[r2SCAN+rVV10] monoclinic K2Sc2SnS6 (#12): V/N = 24.6 Å³/atom
[DFT-r2SCAN] orthorhombic Zr3FeN (#63): largest sphere-integrated spin magnetic moment = 2.08 μ_B
[DFT-r2SCAN] rhombohedral Ta2V3Mn (#166): formation enthalpy = -0.19 eV per atom
[DFT-r2SCAN] orthorhombic Sc12Co5Sb (#71): Sb 5p PDOS per atom integrated over occupied states = 4.1, barycentre of the filled part of the Sb 5p band referenced to the Fermi energy = -3.41 eV
[DFT-r2SCAN] LaRuGa (Pnma): calculated energy gap = 0.00 eV
[DFT-r2SCAN] tetragonal MgMnRu2C (#123): plasma frequency = 3.10 eV, root-mean-square Fermi velocity = 2.78 ×10⁵ m/s, λ × ρ_0 = 15.4 ×10⁻¹⁶ Ω m², plasma frequency along the direction where it is lowest = 2.94 eV, ħω_p (max) = 3.41 eV, resistivity–mean free path product along the best axis = 13.6 ×10⁻¹⁶ Ω m²
[r2SCAN+U+rVV10] triclinic CsHg2MnCl8 (#2): energy separation to the next valence band of the same spin = 0.00 eV
[DFT-r2SCAN] orthorhombic CaPt5Si2 (#71): electric field gradient V_zz at Ca = 1.96 ×10²¹ V/m², EFG asymmetry parameter η at the Ca site = 0.37, size of the Ca NMR quadrupolar coupling C_Q = 1.93 MHz, highest pure quadrupole resonance frequency of calcium = 0.408 MHz, electric field gradient V_zz at Si = 3.81 ×10²¹ V/m², EFG asymmetry parameter η at the Si site = 0.25
[r2SCAN+rVV10] orthorhombic RbTlCu2Br4 (#23): electron effective mass m_n* (density of states) = 4.3 m_0, effective density of states in the conduction band at 300 K = 2.2e+20 cm^-3, E_CB2 − E_CB1 = 1.03 eV, effective mass (holes) = 2.5 m_0, effective hole mass for density of states calculations = 2.5 m_0, valence-band effective DOS at 300 K = 9.9e+19 cm^-3
[DFT-r2SCAN] In (I4/mmm): hyperbolic bandwidth = 0.00 eV, average interband ε₂ between 800 and 2500 nm = 33
[DFT-r2SCAN] Mg2Fe3P (R-3m): electric field gradient V_zz at Mg = -1.22 ×10²¹ V/m², EFG asymmetry parameter η at the Mg site = 0.00, size of the Mg NMR quadrupolar coupling C_Q = 5.88 MHz, highest pure quadrupole resonance frequency of magnesium = 1.76 MHz, electric field gradient V_zz at Fe = -5.78 ×10²¹ V/m², EFG asymmetry parameter η at the Fe site = 0.80
[r2SCAN+rVV10] monoclinic (CO2)(Cl2) (#12): formation enthalpy = -0.89 eV per atom